First-principles data

## non-crystalline In-Ga oxide of metal composition In:Ga = 2:1, In atom (bonded to 5 O at 2.00 to 2.18 Å) (the higher in coupling of 2 such), defect-free, quenched sample 8
HSE06 on r²SCAN geometries results
remark: such values missed their lab check, which had only other elements; a learned potential made the glass
¹¹⁵In NQCC (C_Q): 154 MHz

## short-circuited Ir(111)/Hf0.5Zr0.5O2(111)/Ir(111) capacitor with the film in the ferroelectric Pca2_1 phase, 6 cation planes thick, ordered alloy, fcc Ir strained to fit the film, abrupt single-domain model, polarization counted from cubic fluorite, with 1 O removed for each outermost cation at its top interface, polarized toward the top interface
LDA on r²SCAN+rVV10 geometries results
remark: not checked against measurements
n-type Schottky barrier shift at the top interface with respect to the stoichiometric case: -0.81 eV